We ran SCAN on Ca2Au2AsSb [P3m1] (remark: doubtful: it includes the strain energy of another functional's geometry) and found that its formation energy is -1.02 eV per atom.